* Rb3MgH5 [I4/mcm], Na_Rb defect (8-fold site), 1 of 12 replaced: HSE06 (remark: doubtful: the result may have an error that comes from the set-up or the analysis) doped-site bond distance d_avg, averaged over the 8 nearest neighbours 3.052 Å
* ZrS3 [P2_1/m], Pb_Zr defect, 1 of 8 replaced: r²SCAN+D3(BJ) doped-site bond distance d_avg, averaged over the 8 nearest neighbours 2.979 Å, relative change in mean atomic volume 4.949 %
* La4CuO7 [C2/m], Hf_La defect (8-fold site), 25% Hf-doped: r²SCAN (remark: doubtful: the result may have an error that comes from the set-up or the analysis) doped-site bond distance d_avg, averaged over the 8 nearest neighbours 2.580 Å
* Fe3Ge [Fm-3m], In_Fe defect (next to 4 Fe and 4 Ge), 16.7% In-doped: PBEsol doped-site bond distance d_avg, averaged over the 8 nearest neighbours 2.663 Å, relative change in mean atomic volume 15.56 %
* CsCl-type PdIn, Rh_In defect, 25% Rh-doped: r²SCAN (remark: doubtful: the result may have an error that comes from the set-up or the analysis) doped-site bond distance d_avg, averaged over the 8 nearest neighbours 2.791 Å
* Ba3SiO5 [I4/mcm], Lu_Ba defect (8-fold site), 1 of 12 replaced: r²SCAN (remark: doubtful: the result may have an error that comes from the set-up or the analysis) doped-site bond distance d_avg, averaged over the 8 nearest neighbours 2.894 Å
* Nb3S4 [P6_3/m], La_Nb defect, 8.33% La-doped: r²SCAN (remark: doubtful: the result may have an error that comes from the set-up or the analysis) doped-site bond distance d_avg, averaged over the 8 nearest neighbours 2.947 Å
* Li3Tl [Fm-3m], Sn_Tl defect, 1 of 8 replaced: r²SCAN (remark: doubtful) doped-site bond distance d_avg, averaged over the 8 nearest neighbours 2.841 Å, relative change in mean atomic volume -0.443 %